Computed values

At the r2SCAN+D3(BJ)-ATM level, a (010)-oriented surface of Rb₄Hg₂O in C2/m (t_film = 4.2 Å) shows a surface formation energy of 0.21 J m⁻².